First-principles data

- MnNi in P4/mmm: PBE0 magnetic moment 2.50 μB/atom
- L12 trinickel silicide: r²SCAN+D4 magnetic moment 0.00 μB/atom
- hcp Y in P63/mmc: revPBE magnetic moment 0.00 μB/atom
- Eu3Fe5O12 in Ia-3d: r²SCAN+rVV10 magnetic moment 0.65 μB/atom; vs experiment: saturation moment per atom 0.139 μB (garnet, 0 K)
- cubic Laves phase TaCo2: MS2 (remark: in its own antiferromagnetic order) magnetic moment 0.00 μB/atom
- orthorhombic heptachromium tricarbide: HSE06 magnetic moment 0.40 μB/atom
- CeMoO4Cl in Pc: vdW-DF-cx magnetic moment 0.11 μB/atom
- RbCoF3 in Pm-3m: rVV10 (remark: in its own antiferromagnetic order) magnetic moment 0.00 μB/atom
- green phase Y-211: HSE06 (remark: in its own antiferromagnetic order) magnetic moment 0.00 μB/atom
- USi3 in Pm-3m: optB86b-vdW magnetic moment 0.00 μB/atom
- LiCa3OsO6 in R-3c: BEEF-vdW (remark: in its own antiferromagnetic order) magnetic moment 0.00 μB/atom
- CoGa2O4 in Imma: MS2 (remark: in its own antiferromagnetic order) magnetic moment 0.00 μB/atom
- Mn2ZnAs2 in P-3m1: rev-vdW-DF2 (remark: in its own antiferromagnetic order) magnetic moment 0.00 μB/atom
- titanium dodecaberyllide (TiBe12) in I4/mmm: LAK magnetic moment 0.00 μB/atom
- A15 V3Si in Pm-3n: PBE magnetic moment 0.00 μB/atom
- 2-manganese tetraphosphide: r²SCAN+rVV10 magnetic moment 0.00 μB/atom